| Formula | Symmetry | System | Theory | Remark | Surface energy [J/m²] |
|---|---|---|---|---|---|
| (0001) Hf2CS MAX phase surface | P63/mmc, #194 | - | r²SCAN | - | 1.63 |
| Tb2PtZn | Fm-3m | (331) surface | r²SCAN | - | 1.17 |
| Ag2CdSnTe3S | Cm | (010) surface | r2SCAN+rVV10 | perhaps lowered by a distortion | 0.47 |
| Sc3BC3 | C2/m | (100) surface | r²SCAN | - | 1.25 |
| (101) YPd2Ga surface | Pnma, #62 | - | r²SCAN | - | 1.28 |
| (100) Ta4ZnB surface | P4/mcc, #124 | - | r²SCAN | - | 2.57 |
| (01-12) Ta6C3N surface | R3, #146 | - | r²SCAN | - | 2.61 |
| (118) Cd5OS4 surface | I-4m2, #119 | - | r2SCAN+rVV10 | - | 0.73 |
| (101) La2Sc3Ga4 surface | P21/c, #14 | - | r2SCAN+rVV10 | - | 1.40 |
| (170) YGe2 surface | Cmmm, #65 | - | r²SCAN | - | 0.71 |
| (001) Pb24O23Te surface | Amm2, #38 | - | r2SCAN+rVV10 | - | 0.16 |
| (0001) Ba3CaSn2O6 surface | P-3m1, #164 | - | r²SCAN | - | 0.55 |